Computed values

Rh(CH<sub>2</sub>CHCH<sub>2</sub>)(CO)<sub>2</sub>* + O* → Rh(CO)<sub>2</sub>* + CH<sub>2</sub>CH(CH<sub>2</sub>)O* on Rh(211) predosed to 7.5 O per nm², in-plane cell area 1.07 nm²
functional: rev-vdW-DF2
remark: the layer rearranges into a higher form than its reference, and a lower one may exist; the barrier may be too low, as DFT didn't follow the whole path; DFT didn't follow the whole path
rhodium-carbon distance in the activated complex (bond being broken): 2.23 angstrom
C-O bond length in the transition state (forming bond): 1.44 angstrom
magnitude of the imaginary vibrational wavenumber at the saddle point, slab kept rigid: 109 cm^-1
net adsorbate charge at the transition state from Bader analysis: -0.54 e
zero-point vibrational energy correction to the forward reaction barrier: -0.02 eV